Simulation summary

elpasolite K2NaCrF6(110), 5.8 Å film; DFT-HSE06; largest spin moment on one atom: 2.534 μB
Mg2TiAu3 [P4/mmm], (101) surface, 6.0 Å film; DFT-HSE06; largest spin moment on one atom: 1.280 μB
CaRuO4 [I41/amd]; optB88-vdW; largest spin moment on one atom: 0.964 μB
BaSrUCoO6 [F-43m]; DFT-HSE06; largest spin moment on one atom: 2.642 μB